At the DFT-PBEsol level, wurtzite AlN with In on 8.33% of the cation sites, with the dopants confined to every second basal plane (stress-free, Al44In4N48 cell) shows a piezoelectrically stiffened longitudinal sound velocity along the c axis of 10.02 km s⁻¹.
At the DFT-r2SCAN level, an O atom (bonded to 1 In and 2 Ga; 3.21 Å from the defect) at interstitial H (charge -1; as a hydroxyl; nearest metals Zn at 2.4 Å, Zn at 2.5 Å, Ga at 2.5 Å, Zn at 2.8 Å and In at 3.1 Å) in amorphous In-Ga-Zn oxide (In:Ga:Zn = 1:3:2) (remark: not checked against measurements; a learned potential made the glass; metals trap two of the electrons, and in HSE06 such forms are almost never as stable as charge +1; includes a lasting rearrangement of the glass; without the cell's charged background, about 0.2 eV higher per unit of positive charge; with the core hole its sign may differ) shows an initial-state O 1s core-level binding energy shift relative to the O average in the defect-free film of -0.30 eV and an initial-state O 1s core-level binding energy shift relative to the same atom in the defect-free structure of -0.23 eV.
At the DFT-r2SCAN level, a fluorine vacancy (V_F) in calcium fluoride CaF2 (Fm-3m, No. 225) (in its lowest form at each charge) (remark: the supercell may bias an open shell's anisotropy; not checked against measurements) shows an elastic dipole P at charge 0, with P_ij = P δ_ij (positive for expansion of the host) of 0.6 eV.
According to rev-vdW-DF2//r²SCAN+rVV10, N2H4 on an amorphous SiO2 film surface with [OH] = 4.1 nm⁻² (coverage 0.69 per nm², intact) (remark: the same calculation in r2SCAN+rVV10 missed its lab check; one small patch, and a learned potential made the glass; the surface is metastable, as it has a lower form) has an E_ads (negative for stable adsorption) of -1.10 eV.
At the DFT-r2SCAN level, an O atom (bonded to 2 In and 1 Ga at 1.88 to 2.20 Å) in In-Ga-O in the amorphous phase (In:Ga at. ratio 1:5) (defect-free, quenched sample 2) (remark: such values missed their lab check; a learned potential made the glass) shows a C_Q (e²qQ/h) of ¹⁷O of 5.46 MHz and an EFG tensor asymmetry of 0.41.
According to optB88-vdW//rev-vdW-DF2, CHC* + O* → C2* + OH* on Mo(111) (remark: not checked against measurements) has a reaction energy E_rxn, non-interacting separate adsorbates of 0.28 eV.
According to optB88-vdW//rev-vdW-DF2, the (11-20) surface of Ni2Al3 intermetallic (P-3m1, No. 164) (axes: 4.0 × 4.0 × 4.9 Å) (remark: not checked against measurements) has a surface energy γ of 1.73 J/m2.
According to DFT-r2SCAN, an O atom (bonded to 1 In, 1 Ga and 1 Zn; 3.41 Å from the defect) at interstitial H (charge -1; as H on metal; nearest metals In at 1.9 Å, Ga at 2.0 Å, Zn at 2.6 Å, Ga at 3.1 Å and Zn at 3.4 Å) in am-InGaZnO4 (remark: such values missed their lab check; a learned potential made the glass; usually not the lowest form at this charge; the sign means little, as η is near 1) has a C_Q (e²qQ/h) of ¹⁷O of 3.57 MHz and an EFG tensor asymmetry of 0.90.
At the DFT-HSE06 level, the N_O defect in a-In-Ga-Zn-O with a cation ratio of In:Ga:Zn = 3:1:2 (at an O site originally bonded to In at 2.10 Å, In at 2.18 Å, In at 2.21 Å, In at 2.27 Å) (remark: a learned potential made the glass; not checked against measurements, and a related check on crystals missed; the RPA puts such levels lower in energy; one site in one model; includes a lasting rearrangement of the glass) shows an E_c − ε(+/-) of 0.66 eV.
At the DFT-HSE06 level, a tungsten dopant on a hafnium site neighboring a hydrogen interstitial (W_Hf–H_i) in monoclinic HfO2 (in its lowest form at each charge) (remark: the supercell may bias an open shell's anisotropy; not checked against measurements) shows an ε(+1/0) − E_VBM at ΔV/V = -1.5% (hydrostatic) of 3.445 eV, an ε(+1/0) − E_VBM at ΔV/V = +1.5% (hydrostatic) of 3.507 eV, an ε(+1/0) − E_VBM at -2% biaxial (001) strain of 3.593 eV, an ε(+1/0) − E_VBM at +2% biaxial (001) strain of 3.408 eV, an ε(+1/0) − E_VBM under [100] uniaxial stress at -1% strain of 3.471 eV and an ε(+1/0) − E_VBM under [100] uniaxial stress at +1% strain of 3.461 eV.
At the vdW-DF2 level, Ti(NMe2)4 adsorbed on bare Ti(0001) (coverage 0.84 per nm², intact) (remark: the same calculation in r2SCAN+rVV10 missed its lab check; at best metastable, as a reacted form is lower in r2SCAN+rVV10) shows an E_ads (negative for stable adsorption) of -1.78 eV.
At the DFT-HSE06 level, interstitial O in a stack of monoclinic ZrO2(010) sandwiched between TiN(001) electrodes (2.0 Å from the electrode's outer plane at interface 1, 9.2×10¹³ per cm²) (remark: one site in one model; the defect moves or rebonds away from this site) shows a number of electrons transferred from the defect to the electrode (Bader) of -0.76 and a Bader charge on O of -1.38 e.
According to CCSD(T)//ωB97X-D3(BJ), the gas-phase dissociative ionization e⁻ + SiH(NEt2) → SiH⁺ + NEt2 + 2 e⁻ (remark: not checked against measurements) has a thermochemical onset at 0 K of 12.00 eV.
At the r²SCAN+rVV10 level, the reaction aniline → C6H6N* + H* (by C-H scission) on bare Rh(111) surface (0.99 nm² cell) (remark: this method missed its lab check on barriers; r2SCAN+rVV10's magnetism here may be an artefact) shows a barrier height measured from the adsorbed state of 1.19 eV and an E_TS − E(separated reactants) of -2.06 eV.
At the DFT-r2SCAN level, diffusion of the Cl_O-V_O complex in bixbyite In2O3 (Ia-3, No. 206) (path: the lowest for long-range travel, charge +3) (remark: a rival form or path lies close; not checked against measurements) shows a ΔP_min, lowest principal value of the transition-state elastic dipole tensor less the orientational average of the ground-state one (P > 0 for expansion) of -2.7 eV, an intermediate principal component of the activation elastic dipole, saddle point minus orientation-averaged ground state (positive if it expands the crystal) of 6.6 eV and a largest principal value of the saddle-point elastic dipole tensor relative to the orientationally averaged ground-state dipole tensor (positive for lattice expansion) of 15.1 eV.
According to rev-vdW-DF2, the Si-terminated MoSi2(10-11) slab (hexagonal bulk structure) with SiClF adsorbed (remark: some starts fell apart, so it may be short-lived) has a net Bader charge of the adsorbate of -0.13 e, a work function change upon adsorption at one adsorbate per 1.07 nm² of 0.26 eV and an ω_max of the adsorbate (harmonic) of 815 cm^-1.
At the RPBE//r²SCAN+rVV10 level, the reaction Al* + 3 F* + 3 HCl(g) → Al vacancy + AlCl3(g) + 3 HF(g) at a top Al atom (originally bonded to 2 O and 2 F) on amorphous Al2O3 with 7.2 F/nm² (1.11 nm² cell) (remark: r2SCAN+rVV10 missed its lab check on which materials etch; one patch of a glass that a learned potential made; the surface is metastable, as it has a lower form) shows an overall ΔE per removed atom of 2.37 eV.
At the harmonic transition-state theory on RPBE//rev-vdW-DF2 level, detachment of CH3CH(CH2)NC(CH3)NCH(CH3)CH3 from the Co adatom of Co(CH3CH(CH2)NC(CH3)NCH(CH3)CH3)* on Co(0001), with CH3CH(CH2)NC(CH3)NCH(CH3)CH3 remaining on the surface shows a log10(k_f/s⁻¹) at 200 °C of -2.9, a log10(k_f/s⁻¹) at 300 °C of -0.3, a log10(k_f/s⁻¹) at 400 °C of 1.6 and a log10 of the site-normalized backward rate constant in s⁻¹ at unit coverages, 300 °C of 2.9.
At the harmonic transition-state theory on rev-vdW-DF2 level, H transfer from adsorbed cyclo[CH2CH2CH2CH2CHCH] to the Si-terminated tetragonal WSi2(112) surface to form adsorbed cyclo[CH2CH2CH2CHCHCH] (remark: this method missed its lab check on barriers) shows a log10(k_f/s⁻¹) at 200 °C of 8.2, a log10(k_f/s⁻¹) at 300 °C of 9.1, a log10(k_f/s⁻¹) at 400 °C of 9.8, a log10 of the site-normalized backward rate constant in s⁻¹ at unit coverages, 300 °C of 6.0 and a log10 of the reaction probability per gas-surface collision at 300 °C of 0.0.
At the PBEsol + Boltzmann transport with a constant mean free path level, the lutetium germanide Lu3Ge4 (Cmcm, No. 63) (r2SCAN structure, axes a < b < c) (remark: the same calculation in r2SCAN missed its lab check) shows an apparent carrier concentration from the magnitude of the mean Hall coefficient at 295 K of 1.18 ×10²² cm⁻³ and a carrier Hall mobility normalised to a mean free path of 1 nm at 295 K of 2.04 cm²/Vs.
According to harmonic transition-state theory on rev-vdW-DF2, the splitting of SiH2CH3* into CH3* and SiH2* on the C54-TiSi2(111) surface with silicon as the outermost layer (remark: this method missed its lab check on barriers) has a log10(k_f/s⁻¹) at 200 °C of 3.9, a log10(k_f/s⁻¹) at 300 °C of 5.5, a log10(k_f/s⁻¹) at 400 °C of 6.6 and a log10 of the site-normalized backward rate constant in s⁻¹ at unit coverages, 300 °C of 7.5.
According to optB88-vdW//rev-vdW-DF2, CH3OH on the Al-terminated (110) surface of Al3Ta (remark: the same calculation in rev-vdW-DF2 missed its lab check on binding energies) has an adsorption free energy in the harmonic approximation at 200 °C and 10 Pa of 0.43 eV, an adsorption free energy in the harmonic approximation at 300 °C and 10 Pa of 0.66 eV and an adsorption free energy in the harmonic approximation at 400 °C and 10 Pa of 0.89 eV.
According to DFT-PBEsol, Pt(111)-supported Cu4 cluster (unreacted with the surface) (remark: the same calculation in r2SCAN+rVV10 missed its lab check) has an energy of the heaped or upright form less the flat-lying form of 0.83 eV.
At the a collision-limit estimate on PBE0-D3(BJ) level, the gas-phase reaction ZnCl(acac) → Zn(acac) + Cl (acac: acetylacetonato) (remark: not checked against measurements) shows a log₁₀ of the upper-bound high-pressure-limit rate coefficient in s⁻¹ at 200 °C of -31.8, a log₁₀ of the upper-bound high-pressure-limit rate coefficient in s⁻¹ at 300 °C of -23.3 and a log₁₀ of the upper-bound high-pressure-limit rate coefficient in s⁻¹ at 400 °C of -17.3.